Crystal & Case & Theory & Remark & Ionisation energy minus that of the adsorbate-free film (taken from the bulk valence band edge, mean of both sides) [eV] \\
\hline
isolated slab with 6 metal-atom layers built from bulk ferroelectric Pca21 Hf$_{0.5}$Zr$_{0.5}$O$_{2}$ in the (010) orientation & c as the polar axis, Hf layers alternating with Zr layers, each surface carrying 2 adsorbed H$_{2}$O per 27 Å² & r²SCAN+rVV10 & not checked against measurements; the bare film is only metastable; sensitive to the arrangement of H & -0.50 \\